Calculated properties

According to r²SCAN+rVV10, HfCl4 adsorbed on a full inhibitor layer of (dimethylamino)dimethyl(octyl)silane (bound by SiMe2(nOct)(NMe2) + H* → SiC10H23* + C2H7N; 2.8 per nm²), less one molecule per cell, on amorphous SiO2 with 4.1 OH/nm² (1.45 nm² cell) (remark: one patch of a glass that a learned potential made; the reference layer relaxed to a lower form; the slab has a lower form) has a shortest Hf–O distance between the molecule and the surface (Hf in the molecule, O in the surface) of 2.25 Å, a precursor Hf height above the top non-hydrogen atom of the undisturbed layer of -5.9 Å and a net Bader charge of the adsorbed molecule of -0.06 e. At the r²SCAN+rVV10 level, (cyclopentadienyl)tris(dimethylamido)hafnium adsorbed on w-CoO(0001) with a bridging OH density of 5.7 × 10¹⁴ cm⁻² (Co native oxide model) (1.40 nm² cell) (remark: includes a rearrangement of the surface) shows a shortest Hf–O distance between the molecule and the surface (Hf in the molecule, O in the surface) of 2.19 Å, a shortest N–Co distance between the molecule and the surface (N in the molecule, Co in the surface) of 2.10 Å, a shortest N–H distance between the molecule and the surface (N in the molecule, H in the surface) of 1.66 Å, a maximum fractional increase in the molecule's Hf-N bond length upon adsorption of 12 % and a net Bader charge of the adsorbed molecule of 0.10 e. At the r²SCAN+rVV10 level, HfCl4 adsorbed on Si0.5Ge0.5(100), with OH on each dimer's Si and H on its Ge, on alternate sides of the row (1.22 nm² cell) (remark: one random arrangement of the alloy) shows a shortest Hf–O distance between the molecule and the surface (Hf in the molecule, O in the surface) of 2.26 Å and a shortest Cl–H distance between the molecule and the surface (Cl in the molecule, H in the surface) of 2.32 Å.